crystal  space group  case  functional  remark  overall reaction energy per atom removed [eV]
amorphous ZrF4  -  reaction Zr* + 4 F* + 2 HNMe2(g) → Zr vacancy + ZrF2(NMe2)2(g) + 2 HF(g) at a top Zr atom (originally bonded to 6 F), 1.39 nm² cell  r2SCAN+rVV10  this method missed its lab check on which materials etch; one site of one small amorphous model  5.29
ScF3(100) at its fivefold site  -  reaction Sc* + 3 F* + 2 NH3(g) → Sc vacancy + ScF(NH2)2(g) + 2 HF(g) at a top Sc atom (originally bonded to 5 F), 1.62 nm² cell  rev-vdW-DF2//r2SCAN+rVV10  r2SCAN+rVV10 missed its lab check on which materials etch; includes a rearrangement of the surface; the vacancy's form may be peculiar to r2SCAN+rVV10  7.65
CaF2 bulk  Fm-3m  etch reaction CaF2(s) + 2 HI(g) → CaI2(g) + 2 HF(g)  ωB97M-V//r2SCAN+rVV10  only r2SCAN+rVV10 has a lab check's verdict  3.91
ZnF2(110) with a single ZnF2 unit added  -  reaction Zn* + 2 F* + PMe3(g) → ZnF2(PMe3)(g) at the added Zn atom (originally bonded to 5 F), 1.65 nm² slab cell  HSE06-D3(BJ)//r2SCAN+rVV10  not checked against measurements  1.09
fluorinated monoclinic ZrO2(-111), with 18.0 F per nm²  -  reaction Zr* + 4 F* + 2 NH3(g) → Zr vacancy + ZrF4(NH3)2(g) at a top Zr atom (originally bonded to 6 F; already out on the surface, 6.4 Å from its lattice site), in a rebuilt form of the surface, 1.33 nm² cell  HSE06-D3(BJ)//r2SCAN+rVV10  not checked against measurements; the last uptake includes an O atom's return to its site; the surface has many rebuilt forms, and lower ones may exist; the surface is metastable, as it has a lower form  0.67
InF3(01-12)  -  reaction In* + 3 F* + 2 Hacnac(g) → In vacancy + InF(acnac)2(g) + 2 HF(g) (acnac = 4-iminopent-2-en-2-olate) at a top In atom (originally bonded to 6 F), 1.17 nm² cell  HSE06-D3(BJ)//r2SCAN+rVV10  r2SCAN+rVV10 missed its lab check on which materials etch  3.57
MgF2(110)  -  reaction Mg* + 2 F* + CH3SH(g) → Mg vacancy + MgF(SCH3)(g) + HF(g) at a top Mg atom (originally bonded to 5 F), 1.58 nm² cell  HSE06-D3(BJ)//r2SCAN+rVV10  r2SCAN+rVV10 missed its lab check on which materials etch  6.54
adsorbate-free α-Fe2O3(01-12)  -  reaction Fe* + 3 Hhfac(g) → Fe vacancy holding 3 H + Fe(hfac)3(g) at a top Fe atom (originally bonded to 5 O), 1.35 nm² slab cell  ωB97M-V//r2SCAN+rVV10  r2SCAN+rVV10 missed its lab check on which materials etch; another spin state is close in energy  -2.17
MnCl2 bulk  R-3m  etch reaction MnCl2(s) + 2 HNMe2(g) → Mn(NMe2)2(g) + 2 HCl(g)  r2SCAN+rVV10  -  5.02
AlF3 bulk  R-3c  etch reaction AlF3(s) + 2 PEt3(g) → AlF3(PEt3)2(g)  r2SCAN+rVV10  -  0.96
SnF4 bulk  I4/mmm  etch reaction SnF4(s) + 2 H2O(g) → SnF2(OH)2(g) + 2 HF(g)  RPBE//r2SCAN+rVV10  only r2SCAN+rVV10 has a lab check's verdict  0.77
β-ZrF4(100) with one added ZrF4 unit  -  reaction Zr* + 4 F* + 3 SiH4(g) → ZrH3F(g) + 3 SiH3F(g) at the added Zr atom (originally bonded to 6 F), 1.54 nm² cell  ωB97M-V//r2SCAN+rVV10  r2SCAN+rVV10 missed its lab check on which materials etch  5.45